DFT results

## amorphous InGaZnO4 of low density (4.75 g/cm³), Ga atom (bonded to 4 O; 3.84 Å from the defect) at an O vacancy (charge 0; the missing O was bonded to 1 In and 2 Ga; nearest metals In at 1.6 Å, Ga at 1.6 Å, Ga at 2.5 Å, Ga at 3.3 Å and Ga at 3.6 Å)
DFT (r2SCAN) results
remark: not checked against measurements; a learned potential made the glass; includes a lasting rearrangement of the glass; with the core hole its sign may differ
Ga 1s XPS binding energy shift (initial-state approximation) referenced to the mean of all Ga sites in the defect-free film: -0.13 eV
Ga 1s BE shift (initial state only, same atom, defective minus pristine): -0.51 eV

## am-Ga2O3, Ga atom (bonded to 4 O; 3.13 Å from the defect) at an O vacancy holding one H (charge -1; as H on metal; the missing O was bonded to 3 Ga; nearest metals Ga at 1.3 Å, Ga at 1.8 Å, Ga at 2.5 Å, Ga at 3.0 Å and Ga at 3.1 Å)
DFT (r2SCAN) results
remark: not checked against measurements; a learned potential made the glass; metals trap two of the electrons, and in HSE06 such forms are almost never as stable as charge +1; without the cell's charged background, about 0.2 eV higher per unit of positive charge; with the core hole its sign may differ
Ga 1s XPS binding energy shift (initial-state approximation) referenced to the mean of all Ga sites in the defect-free film: -0.06 eV
Ga 1s BE shift (initial state only, same atom, defective minus pristine): -0.34 eV

## amorphous mixed oxide of indium, gallium and zinc in the atomic proportions 1:1:2, Ga atom (bonded to 4 O; 3.60 Å from the defect) at interstitial H (charge -1; as H on metal; nearest metals Zn at 1.7 Å, In at 1.9 Å, Ga at 2.9 Å, Zn at 3.4 Å and Zn at 3.5 Å)
DFT (r2SCAN) results
remark: not checked against measurements; a learned potential made the glass; usually not the lowest form at this charge; without the cell's charged background, about 0.2 eV higher per unit of positive charge; with the core hole its sign may differ
Ga 1s XPS binding energy shift (initial-state approximation) referenced to the mean of all Ga sites in the defect-free film: -0.28 eV
Ga 1s BE shift (initial state only, same atom, defective minus pristine): 0.03 eV

## amorphous mixed oxide of indium, gallium and zinc in the atomic proportions 1:2:1, Ga atom (bonded to 5 O; 3.58 Å from the defect) at an O vacancy holding two H (charge +2; as one H on metal and a hydroxyl; the missing O was bonded to 1 Ga and 3 Zn; nearest metals Zn at 1.8 Å, Zn at 1.9 Å, Zn at 2.1 Å, Ga at 2.4 Å and In at 3.4 Å)
DFT (r2SCAN) results
remark: not checked against measurements; a learned potential made the glass; without the cell's charged background, about 0.2 eV higher per unit of positive charge; with the core hole its sign may differ
Ga 1s XPS binding energy shift (initial-state approximation) referenced to the mean of all Ga sites in the defect-free film: -0.15 eV
Ga 1s BE shift (initial state only, same atom, defective minus pristine): 0.14 eV

## amorphous mixed oxide of indium, gallium and zinc in the atomic proportions 1:3:2, Ga atom (bonded to 4 O; 3.03 Å from the defect) at an O vacancy holding one H (charge +1; as H on metal; the missing O was bonded to 1 In, 1 Ga and 1 Zn; nearest metals Zn at 1.7 Å, Ga at 2.0 Å, In at 2.6 Å, Ga at 3.1 Å and Ga at 3.2 Å)
DFT (r2SCAN) results
remark: not checked against measurements; a learned potential made the glass; without the cell's charged background, about 0.2 eV higher per unit of positive charge; with the core hole its sign may differ
Ga 1s XPS binding energy shift (initial-state approximation) referenced to the mean of all Ga sites in the defect-free film: 0.26 eV
Ga 1s BE shift (initial state only, same atom, defective minus pristine): 0.32 eV

## amorphous Ga-Zn oxide (Ga:Zn = 5:1), Ga atom (with a share of the trapped electrons; neighbours O at 1.86, 1.95 and 1.96 Å; H at 1.90 Å; nearest metal Ga at 2.48 Å; 1.52 Å from the defect) at an O vacancy holding one H (charge -1; as H on metal; the missing O was bonded to 3 Ga; nearest metals Ga at 1.5 Å, Ga at 1.7 Å, Ga at 2.1 Å, Ga at 3.2 Å and Ga at 3.4 Å)
DFT (r2SCAN) results
remark: not checked against measurements; a learned potential made the glass; metals trap two of the electrons, and in HSE06 such forms are almost never as stable as charge +1; without the cell's charged background, about 0.2 eV higher per unit of positive charge; with the core hole its sign may differ
Ga 1s XPS binding energy shift (initial-state approximation) referenced to the mean of all Ga sites in the defect-free film: -0.21 eV
Ga 1s BE shift (initial state only, same atom, defective minus pristine): -0.11 eV

## amorphous In-Ga mixed oxide with a molar In-to-Ga ratio of 1:1, Ga atom (bonded to 4 O; 3.23 Å from the defect) at an O vacancy holding one H (charge -1; as H on metal; the missing O was bonded to 2 In and 1 Ga; nearest metals In at 1.8 Å, In at 2.1 Å, Ga at 2.1 Å, In at 3.7 Å and Ga at 3.7 Å)
DFT (r2SCAN) results
remark: not checked against measurements; a learned potential made the glass; metals trap two of the electrons, and in HSE06 such forms are almost never as stable as charge +1; without the cell's charged background, about 0.2 eV higher per unit of positive charge; with the core hole its sign may differ
Ga 1s XPS binding energy shift (initial-state approximation) referenced to the mean of all Ga sites in the defect-free film: 0.07 eV
Ga 1s BE shift (initial state only, same atom, defective minus pristine): 0.00 eV

## amorphous mixed oxide of indium, gallium and zinc in the atomic proportions 1:4:1, Ga atom (bonded to 5 O; 3.57 Å from the defect) at an O vacancy (charge 0; the missing O was bonded to 3 Ga; nearest metals Ga at 1.6 Å, Ga at 1.7 Å, Ga at 2.4 Å, Ga at 2.8 Å and Ga at 3.2 Å)
DFT (r2SCAN) results
remark: not checked against measurements; a learned potential made the glass; with the core hole its sign may differ
Ga 1s XPS binding energy shift (initial-state approximation) referenced to the mean of all Ga sites in the defect-free film: 0.10 eV
Ga 1s BE shift (initial state only, same atom, defective minus pristine): 0.02 eV